Calculated properties

CsKPbF6 in P3m1, No. 156 by HISS (remark: doubtful) → hole effective mass (harmonic mean over directions) 4.814 mₑ
Bi2PbSnO6 in R-3 by DFT-r2SCAN (remark: doubtful) → hole effective mass (harmonic mean over directions) 0.945 mₑ
Zn3Sc2O6 in R3m by DFT (LDA) → hole effective mass (harmonic mean over directions) 0.990 mₑ
Mg2ZnCdSe4 in Cm, No. 8 by DFT-r2SCAN → hole effective mass (harmonic mean over directions) 0.462 mₑ, maximum phonon frequency at Γ (simulation cell) 297.6 cm^-1, formation energy referenced to the Cm phases of MgCdSe2 and MgZnSe2 6.420 meV per atom
GaSc2In3N6 in P3m1, No. 156 by DFT-PBEsol (remark: doubtful) → hole effective mass (harmonic mean over directions) 0.471 mₑ
CaGa2Se2Te2 in C2, No. 5 by PBEsol+D3(BJ) → hole effective mass (harmonic mean over directions) 1.058 mₑ
Rb2CN2 in C2/m by DFT-r2SCAN (remark: doubtful) → hole effective mass (harmonic mean over directions) 2.639 mₑ
Sr2YAgF8 in I4/mmm, No. 139 by DFT-PBEsol (remark: doubtful) → hole effective mass (harmonic mean over directions) 6.531 mₑ